Simulation summary

## rhombohedral Co2Fe3WP6O24 (space group R3, #146)
r²SCAN+U results
elastic shear modulus: 55.6 GPa
modulus of elasticity: 148 GPa
Poisson's ratio: 0.33
ρ_calc: 3.93 g/cm3
bulk modulus of elasticity: 142 GPa
universal anisotropy index A^U: 0.21

## rhombohedral AuSr2As (space group R-3m, #166)
r²SCAN+rVV10 results
elastic shear modulus: 19.0 GPa
modulus of elasticity: 47.9 GPa
Poisson's ratio: 0.26
ρ_calc: 5.86 g/cm3
bulk modulus of elasticity: 31.0 GPa
universal anisotropy index A^U: 2.8

## YScIr2 (space group P4/mmm)
r2SCAN results
elastic shear modulus: 59.5 GPa
modulus of elasticity: 159 GPa
Poisson's ratio: 0.33
ρ_calc: 11.8 g/cm3
bulk modulus of elasticity: 156 GPa
universal anisotropy index A^U: 0.34

## monoclinic GaCoLa (space group C2/m, #12)
r2SCAN results
elastic shear modulus: 32.8 GPa
modulus of elasticity: 83.4 GPa
Poisson's ratio: 0.27
ρ_calc: 7.41 g/cm3
bulk modulus of elasticity: 54.8 GPa
universal anisotropy index A^U: 3.7

## monoclinic In2Zn2F7 (space group C2/m, #12)
r2SCAN results
elastic shear modulus: 22.1 GPa
modulus of elasticity: 59.7 GPa
Poisson's ratio: 0.35
ρ_calc: 5.54 g/cm3
bulk modulus of elasticity: 64.6 GPa
universal anisotropy index A^U: 1.1

## CaPdZn (space group Pnma)
r2SCAN results
elastic shear modulus: 25.1 GPa
modulus of elasticity: 67.5 GPa
Poisson's ratio: 0.34
ρ_calc: 5.88 g/cm3
bulk modulus of elasticity: 70.9 GPa
universal anisotropy index A^U: 0.65

## tetragonal PtNiTeO6 (space group P42nm, #102)
r²SCAN+U results
elastic shear modulus: 81.0 GPa
modulus of elasticity: 216 GPa
Poisson's ratio: 0.33
ρ_calc: 8.13 g/cm3
bulk modulus of elasticity: 210 GPa
universal anisotropy index A^U: 6.1

## La2Au2Al (space group C2/m)
r2SCAN results
elastic shear modulus: 17.2 GPa
modulus of elasticity: 47.8 GPa
Poisson's ratio: 0.39
ρ_calc: 9.19 g/cm3
bulk modulus of elasticity: 70.2 GPa
universal anisotropy index A^U: 1.0

## orthorhombic SnLa2Sb (space group Cmcm, #63)
r²SCAN+rVV10 results
elastic shear modulus: 30.0 GPa
modulus of elasticity: 76.7 GPa
Poisson's ratio: 0.28
ρ_calc: 6.42 g/cm3
bulk modulus of elasticity: 57.3 GPa
universal anisotropy index A^U: 1.8

## monoclinic La4SbAsS2 (space group P2/m, #10)
r²SCAN+rVV10 results
elastic shear modulus: 41.5 GPa
modulus of elasticity: 105 GPa
Poisson's ratio: 0.26
ρ_calc: 5.92 g/cm3
bulk modulus of elasticity: 73.3 GPa
universal anisotropy index A^U: 1.4

## cubic Y2C (space group Fd-3m, #227)
r2SCAN results
elastic shear modulus: 37.4 GPa
modulus of elasticity: 94.4 GPa
Poisson's ratio: 0.26
ρ_calc: 4.56 g/cm3
bulk modulus of elasticity: 66.1 GPa
universal anisotropy index A^U: 1.1

## Ba2TiMoO6 (space group I4/mmm)
r²SCAN+U results
elastic shear modulus: 92.9 GPa
modulus of elasticity: 237 GPa
Poisson's ratio: 0.28
ρ_calc: 6.47 g/cm3
bulk modulus of elasticity: 176 GPa
universal anisotropy index A^U: 0.24

## tetragonal AlY2LaC (space group P4/mmm, #123)
r2SCAN results
elastic shear modulus: 54.0 GPa
modulus of elasticity: 129 GPa
Poisson's ratio: 0.20
ρ_calc: 4.70 g/cm3
bulk modulus of elasticity: 70.3 GPa
universal anisotropy index A^U: 0.10

## C22H46N6S2 (space group P-1)
r²SCAN+rVV10 results
elastic shear modulus: 4.7 GPa
modulus of elasticity: 12.7 GPa
Poisson's ratio: 0.33
ρ_calc: 1.25 g/cm3
bulk modulus of elasticity: 11.8 GPa
universal anisotropy index A^U: 6.5

## cubic IrNi4Nb (space group F-43m, #216)
r2SCAN results
elastic shear modulus: 134 GPa
modulus of elasticity: 344 GPa
Poisson's ratio: 0.28
ρ_calc: 12 g/cm3
bulk modulus of elasticity: 262 GPa
universal anisotropy index A^U: 0.00

## tetragonal AuHfSc (space group P4mm, #99)
r2SCAN results
elastic shear modulus: 48.5 GPa
modulus of elasticity: 127 GPa
Poisson's ratio: 0.30
ρ_calc: 11.3 g/cm3
bulk modulus of elasticity: 108 GPa
universal anisotropy index A^U: 0.62